Computed values

Formula; Symmetry; Method; Remark; Result
Fe6Mn6Sc; No. 71; r²SCAN; -; formation energy 0.0 eV/atom
MnCr2F8; I-42m; r²SCAN+U; -; "elastic stiffness constant C11 180 GPa; elastic stiffness constant C12 114 GPa; elastic stiffness constant C13 86.1 GPa; elastic stiffness constant C33 123 GPa; elastic stiffness constant C44 37.0 GPa; elastic stiffness constant C66 69.3 GPa"
Bi3ZnZr5; No. 193; r²SCAN; metallic, and in good metals electrons carry most of the heat; "K/G 1.69; longitudinal acoustic velocity 4.52 km/s; transverse elastic wave velocity vt 2.60 km/s; Debye velocity 2.89 km/s; Debye temperature 306 K; glass limit of κ_lat 0.69 W/(m K)"
RuCoHfSc; No. 216; r²SCAN; -; "unscreened Drude plasma frequency ħω_p 4.10 eV; lowest bulk plasmon energy 13.69 eV; solar-weighted absorptance of an optically thick sample 48 %; luminous transmittance T_lum for a 10 nm thin film 22 %; mean imaginary dielectric constant ε₂ due to interband transitions at wavelengths of 800 to 2500 nm 26"
BaPdAuIn; R3m; r²SCAN; metallic, and in good metals electrons carry most of the heat; "K/G 2.51; longitudinal acoustic velocity 3.09 km/s; transverse elastic wave velocity vt 1.58 km/s; Debye velocity 1.77 km/s; Debye temperature 176 K; glass limit of κ_lat 0.39 W/(m K)"
C7H11NO3S; No. 9; r²SCAN+rVV10 shifted to the HSE06 gap; -; "direct absorption edge (α = 1 μm⁻¹) 7.03 eV; theoretical E_onset − Eg 0.25 eV; direct absorption edge (α = 10 μm⁻¹) 8.31 eV; direct optical absorption coefficient α at λ = 589 nm 0.00 per μm; maximum theoretical PV efficiency for a 0.5-micrometer-thick absorber (direct absorption only) 0.0 %"
AgTeF5; No. 62; r²SCAN+rVV10 shifted to the HSE06 gap; -; "na(589 nm) 1.67; b-axis refractive index at 589 nm 1.72; index of refraction for c-polarized light (589 nm) 1.66"
Cr2Mn3Li5O10; No. 2; r²SCAN+U; -; "nearest-neighbour bond length d(Mn–O) 1.88 Å; nearest-neighbour bond length d(Cr–O) 1.94 Å; nearest-neighbour bond length d(Li–O) 1.98 Å"
InCuTi3; No. 12; r²SCAN; -; "average Bader volume of Ti 14.2 Å^3; average Bader volume of Cu 18.2 Å^3; average Bader volume of In 23.9 Å^3"
Nb4InTe4Se4; No. 160; r²SCAN+rVV10; -; saturation magnetic polarisation Js 0.034 T
Cs2RbLaCl6; C2/m; r²SCAN+rVV10 shifted to the HSE06 gap; -; "direct absorption edge (α = 1 μm⁻¹) 6.69 eV; theoretical E_onset − Eg 0.20 eV; direct absorption edge (α = 10 μm⁻¹) 6.75 eV; direct optical absorption coefficient α at λ = 589 nm 0.00 per μm; maximum theoretical PV efficiency for a 0.5-micrometer-thick absorber (direct absorption only) 0.0 %"
UPuNiPt; F-43m; r²SCAN; -; "U-6d N(EF) per eV per U atom 0.23; U-5f N(EF) per eV per U atom 1.04; Pu-6d N(EF) per eV per Pu atom 0.26; Pu-5f N(EF) per eV per Pu atom 1.43; Ni-3d N(EF) per eV per Ni atom 0.18; Pt-5d N(EF) per eV per Pt atom 0.13"